We ran LDA on H in Rh with 10 ppm Ir at 140 °C and +0.8 GPa (remark: positive pressure is hydrostatic tension) and found that its migration barrier is 0.551 eV, its trap's binding energy is -0.00785 eV, its log10 of the apparent D in m²/s is -13.05 and its log10 of the apparent Sieverts' constant in mol/(m³ Pa^½) is 0.299.